Calculated properties

Compound  System  Method  Remark  Result
reaction SiCl4* → SiCl3* + Cl* on Si-terminated Mo3Si(110) precovered with 4.4 Cl per nm²  supercell area of 1.35 nm²  harmonic transition-state theory on r2SCAN+rVV10//rev-vdW-DF2  the same calculation in rev-vdW-DF2 missed its lab check on clean surfaces' barriers; any barrier to entering the layer is left out; DFT didn't follow the whole path  log10 of the probability of reaction per impinging gas molecule at 300 °C, provided the layer does not block it -1.8
As2Se3 with an amorphous structure  one He atom, static structure, most stable location in one simulation box, center-to-nearest-atom distance in undisturbed glass: 2.98 Å, shortest contact: He···Se 3.08 Å  r2SCAN+rVV10  a learned potential made the glass  helium partial charge from Bader analysis -0.02 e; max. glass-atom displacement 0.11 Å; strain energy stored in the glass 0.01 eV
bare (100)-oriented copper surface  C atom (in C2H6N; bonded to 3 H and N; one of 2 alike) of reacted Sn(NMe2)4 (split into C6H18N3Sn (on Cu) and C2H6N (on Cu)), areal coverage of 0.99 per square nanometer  PBEsol ΔSCF on r2SCAN+rVV10 geometries  its lab check passed, but had no case like this; other products may be lower  E_B(C 1s) (E_F = 0, calibrated to one experimental line) 284.76 eV
hydroxylated hexagonal La2O3(0001), with 10.0 OH per nm²  band of the O-H stretch of OH bonded to three La (3 modes per cell) at the reacting site after the step O-H* + MoO2Cl2 → O-MoO2Cl* + HCl, 1.2 nm² cell  r2SCAN+rVV10  such values missed their lab check in r2SCAN+rVV10; one of several forms of this termination; the product may have lower forms  lowest harmonic normal-mode frequency within the band 3777 1/cm; max. harmonic freq. in the band 3798 1/cm; vibrational wavenumber (harmonic, probing field normal to the surface) 3787 1/cm; harmonic wavenumber for an electric field parallel to the surface 3779 1/cm
one In_N substitutional defect at 0.8 Å depth under the ε-TaN(10-11) surface with N termination  In displaced from the lattice site after relaxation  RPBE on rescaled rev-vdW-DF2 geometries  the same calculation in rev-vdW-DF2 missed its lab check on pure metals; reference state: metastable, as a structure with a displaced host atom lies over 1 eV lower  E_seg (vs. equivalent site 4.8 Å deep, negative when this site is preferred) -9.01 eV
amorphous indium zinc oxide with an atomic In:Zn ratio of 1:3  In atom (bonded to 6 O; to 5 O without the defect; 2.75 Å from the defect) at interstitial H (charge -1; as a hydroxyl; nearest metals Zn at 2.4 Å, Zn at 2.7 Å, Zn at 2.7 Å, In at 2.8 Å and In at 2.9 Å)  r2SCAN  such values missed their lab check, which had only other elements; a learned potential made the glass; it may ionize in a larger cell; metals trap two of the electrons, and in HSE06 such forms are almost never as stable as charge +1; includes a lasting rearrangement of the glass  ¹¹⁵In quadrupolar coupling constant C_Q 94 MHz; η_Q 0.89
bare rutile GeO2(110)  ordered monolayer of the sulfonic acid C6H6O3S (R-SO3H → RSO3* + H*, R = phenyl, H* on a surface anion), 2.8 molecules per nm², 1 per cell  BEEF-vdW on rev-vdW-DF2 geometries  this kind of calculation missed its lab check; sensitive to the slab's thickness; such changes were mostly too negative  work function change upon coating (vacuum level shift, no band bending) -2.36 eV
W_Ga-F complex near the a-HfO2/a-InGaZnO4 interface  z = 2.8 Å into amorphous InGaZnO4, with z = 0 at interface 1  HSE06  one site in one model; this method missed its lab check  Fermi-contact term A_iso for W-183, atom of highest spin density, q = +1 -118.3 MHz